formula, space group, case, functional, result
HfZrS3Te, Cm, "sheet, 3 layers", rVV10, density of states within about 0.2 eV of the Fermi level 0.118 states/eV per atom
Ni2AgSn, Fm-3m, -, DFT (PBEsol), density of states within about 0.2 eV of the Fermi level 0.551 states/eV per atom; mean Fermi velocity 6.293 10⁵ m/s
cubic intermetallic Ta3Cu, Pm-3m, -, DFT (PBE), density of states within about 0.2 eV of the Fermi level 1.157 states/eV per atom; mean Fermi velocity 3.805 10⁵ m/s
FeCo5, P-6m2, "(11-20) surface, 6.1 Å film", DFT (PBEsol), density of states within about 0.2 eV of the Fermi level 0.954 states/eV per atom; largest spin moment on one atom 2.856 μB
orthorhombic scandium ruthenium carbide Sc3RuC4, Immm, "(100) facet, thickness t = 6.6 Å", DFT (PBEsol), density of states within about 0.2 eV of the Fermi level 0.696 states/eV per atom
Ti2C, R-3m, "(11-20) surface, 7.7 Å film", DFT (PBEsol), density of states within about 0.2 eV of the Fermi level 1.018 states/eV per atom
NiB, Cmcm, -, DFT (PBEsol), density of states within about 0.2 eV of the Fermi level 0.282 states/eV per atom; mean Fermi velocity 4.798 10⁵ m/s
WGeSi, I4mm, "(100) surface, 8.1 Å film", r2SCAN meta-GGA, density of states within about 0.2 eV of the Fermi level 0.516 states/eV per atom
rhombohedral intermetallic PtAu, R-3m, -, DFT (PBE), density of states within about 0.2 eV of the Fermi level 0.601 states/eV per atom; mean Fermi velocity 6.246 10⁵ m/s
TaSSe, R3m, "sheet, 3 layers", DFT-LDA, density of states within about 0.2 eV of the Fermi level 0.777 states/eV per atom
MoNi, P4/mmm, "(110) surface, 11.1 Å film", DFT (PBE), density of states within about 0.2 eV of the Fermi level 1.025 states/eV per atom
trigonal intermetallic Pd2In3, P-3m1, -, DFT (PBE), density of states within about 0.2 eV of the Fermi level 0.316 states/eV per atom